Simulation summary

Task: estimate the PBE result for tetragonal NaLaSbI in P4/mmm, no. 123.
Answer: density 4.860 g cm⁻³, average distance from each atom to its closest neighbor 3.242 Å, length of lattice vector a 4.585 Å, lattice parameter c 6.674 Å and average of the 6 shortest interatomic distances from the Sb site 3.274 Å

Q: What does PBE give for tetragonal BiNiO$_2$S in P4mm, no. 99?
A: The density is 7.112 g cm⁻³, the average distance from each atom to its closest neighbor is 2.095 Å, the length of lattice vector a is 3.794 Å, the lattice parameter c is 5.382 Å and the average of the 5 shortest interatomic distances from the Ni site is 2.011 Å.

Q: What does PBEsol give for cubic perovskite SrNbO3 in Pm-3m?
A: The density is 5.849 g cm⁻³, the average distance from each atom to its closest neighbor is 2.176 Å, the length of lattice vector a is 4.018 Å and the average of the 6 shortest interatomic distances from the Nb site is 2.009 Å.
Measurements on it find a = 4.023 Å (cubic perovskite).

Task: estimate the PBE result for trigonal In$_6$P$_2$NAs$_3$ in P31m, no. 157.
Answer: density 5.302 g cm⁻³, average distance from each atom to its closest neighbor 2.445 Å, length of lattice vector a 7.225 Å, lattice parameter c 6.856 Å and mean first-shell distance at the In site 2.483 Å